First-principles data

monoclinic Tl<sub>3</sub>ScSe<sub>3</sub>(0 0 1) surface (space group P2<sub>1</sub>/m) | r²SCAN+rVV10 | surface energy σ 0.20 J/m^2
orthorhombic Na<sub>2</sub>CdS<sub>2</sub>(1 0 1) surface (space group Ibam) | r²SCAN+rVV10 | surface energy σ 0.48 J/m^2
CaFeO2 (space group P-421m), (001) surface | r2SCAN | surface energy σ 1.10 J/m^2
rhombohedral barium hypomanganate(01-18) surface (space group R-3m) | r2SCAN | surface energy σ 0.61 J/m^2
trigonal MnFe<sub>4</sub>Ga(11-22) surface (space group P3m1) | r2SCAN | surface energy σ 2.07 J/m^2
Zn3Ag2Sm(21-30) (space group P6/mmm) | r2SCAN | surface energy σ 1.19 J/m^2
luzonite-type Ga<sub>3</sub>AlAs<sub>4</sub>(3 3 1) surface | r2SCAN (remark: may be polar) | surface energy σ 0.96 J/m^2
rhombohedral Hf<sub>2</sub>NiAl<sub>3</sub>(10-11) surface (space group R-3m) | r2SCAN | surface energy σ 1.94 J/m^2
InGe3C3N (space group Pm), (013) surface | r2SCAN | surface energy σ 1.99 J/m^2
cubic ScRuZn<sub>2</sub>(1 1 1) surface (space group Fm-3m) | r2SCAN | surface energy σ 1.38 J/m^2
orthorhombic Nb<sub>2</sub>B<sub>3</sub>(1 3 1) surface (space group Cmcm) | r2SCAN | surface energy σ 2.56 J/m^2
orthorhombic Cd<sub>2</sub>SnSiN<sub>4</sub>(2 3 0) surface (space group Pmn2<sub>1</sub>) | r2SCAN | surface energy σ 1.43 J/m^2
Yb2ZnSe4 (space group Fd-3m), (310) surface | r2SCAN | surface energy σ 0.49 J/m^2
monoclinic La<sub>5</sub>Ni<sub>2</sub>Cu<sub>5</sub>(3 1 0) surface (space group C2/m), spin polarization neglected | r2SCAN | surface energy σ 0.93 J/m^2
V<sub>2</sub>SnC MAX phase(10-11) surface | r2SCAN | surface energy σ 1.70 J/m^2
Ra3Lu4O9 (space group R-3), (10-17) surface | r2SCAN | surface energy σ 1.08 J/m^2
Zn2SnSe4 (space group I-42m), (101) surface | r2SCAN | surface energy σ 0.32 J/m^2
orthorhombic CaFeOSe(0 0 1) surface (space group Pnma) | r2SCAN | surface energy σ 0.70 J/m^2
cubic Ca<sub>3</sub>CdTe<sub>4</sub>(3 1 0) surface (space group P-43m) | r2SCAN | surface energy σ 0.45 J/m^2
olivine-type Mg<sub>2</sub>SnSe<sub>4</sub>(1 0 0) surface | r2SCAN | surface energy σ 0.32 J/m^2
orthorhombic TaFeGe(0 1 3) surface (space group Pnma) | r2SCAN | surface energy σ 2.06 J/m^2
SrCaSn (space group Pnma), (112) surface | r²SCAN+rVV10 | surface energy σ 0.82 J/m^2
monoclinic Ta<sub>3</sub>Nb<sub>7</sub>(0 1 0) surface (space group C2/m) | r2SCAN | surface energy σ 2.32 J/m^2
Zn2Si2SbAs3 (space group C2), (210) surface | r²SCAN+rVV10 | surface energy σ 0.88 J/m^2
tetragonal SbTe<sub>3</sub>(2 1 1) surface (space group P4/mmm) | r²SCAN+rVV10 | surface energy σ 0.30 J/m^2
pyrite-type CdS<sub>2</sub>(2 1 0) surface (space group Pa-3) | r²SCAN+rVV10 | surface energy σ 0.63 J/m^2
C15 TaV<sub>2</sub>(1 1 0) surface | r2SCAN | surface energy σ 2.90 J/m^2
niobium indium carbide MAX phase(10-10) surface | r2SCAN | surface energy σ 1.82 J/m^2
Ba3ZnO4 (space group Cmc21), (010) surface | r2SCAN | surface energy σ 0.36 J/m^2
monoclinic BiInS<sub>2</sub>(1 1 -1) surface (space group P2<sub>1</sub>/m) | r²SCAN+rVV10 | surface energy σ 0.29 J/m^2
monoclinic Hf<sub>4</sub>CO(1 1 1) surface (space group P2<sub>1</sub>/c) | r²SCAN+rVV10 | surface energy σ 2.60 J/m^2
rhombohedral tricalcium tungstate(11-20) surface (space group R-3), a different cut | r²SCAN+rVV10 (remark: may be polar) | surface energy σ 1.93 J/m^2